Calculated properties

NbSi2(0001) (C40) / TiN(111) (B1, N-terminated, 7 atomic planes) / NbSi2(0001) (C40) stack, listed from the bottom up, matched at 3:7:3 surface cells, strained by up to 3.3%, each crystal's close-packed rows turned from the last one's by 17° then 17°
functional: r2SCAN meta-GGA
remark: this method missed its lab check; an idealized interface
W_ad at the lower NbSi2/TiN interface: 2.65 J m⁻²

the hcp Ru(0001) / L12 Zr3Al(111) junction, listed from the bottom up, matched at 16:3 surface cells, strained by up to 0.4%, each crystal's close-packed rows turned from the last one's by 30°
functional: RPBE
remark: the same calculation in r2SCAN missed its lab check; an idealized interface
W_ad of the Ru/Zr3Al interface with Ru below: 3.74 J m⁻²